r2SCAN+rVV10 gives Ba4BiGaSb2O12 (P4/m) a mean energy of the longitudinal polar phonons of 57 meV and a static permittivity behind the polarons of 27.5.
r2SCAN+rVV10 gives Ba4InSb3O12 (I4_1/amd) a mean energy of the longitudinal polar phonons of 53 meV and a static permittivity behind the polarons of 32.3.